Computed values

| Crystal | Case | Method | Remark | E − E(O on surface) [eV] |
|---|---|---|---|---|
| interstitial O in the subsurface of Al-terminated NiAl(100) | 1.5 × 10¹⁴ O atoms/cm², most stable position down to a depth of 2.15 Å | RPBE on rescaled rev-vdW-DF2 geometries | the same calculation in rev-vdW-DF2 missed its lab check on pure metals | 2.83 |
| interstitial O atom in the subsurface layers of the Al/Ru-terminated RuAl(110) slab | oxygen overlayer of 10.5 atoms/nm² (8 per cell), most loosely bound atom at its most stable interstitial site 2.15–4.3 Å deep, others left adsorbed | RPBE on rescaled rev-vdW-DF2 geometries | the same calculation in rev-vdW-DF2 missed its lab check on pure metals | 1.86 |
| atomic oxygen incorporated interstitially just below the (111)-oriented Ir surface | oxygen overlayer of 15.5 atoms/nm² (9 per cell), most loosely bound atom at its most stable interstitial site 2.15–4.3 Å deep, others left adsorbed | r²SCAN+rVV10 on rescaled rev-vdW-DF2 geometries | the same calculation in rev-vdW-DF2 missed its lab check on pure metals; reference state: metastable, as a structure with a displaced host atom lies lower | 1.99 |